Calculated properties

crystal, space group, theory, remark, energy relative to the Pna21 order [meV/atom]
ZnSnN2, Pca21, LDA, doubtful: it includes the strain energy of another functional's geometry, 78.63